Calculated properties

At the r2SCAN meta-GGA level, O at the Σ9 (221)[1-10] symmetric tilt grain boundary in bcc Mo (substituting on the most compressed Mo site, one solute atom per 0.89 nm²) (remark: this method missed its lab check; the solute relaxes over 1 Å off that site) shows a segregation energy from interstitial solution in bulk molybdenum (negative when the solute is bound) of -2.47 eV.